Simulation summary

Crystal & Symmetry & Theory & Computed bandgap energy [eV] \\
\hline
ZrTi2Pd5 & I4/mmm & HSE06 hybrid DFT & 0.00 \\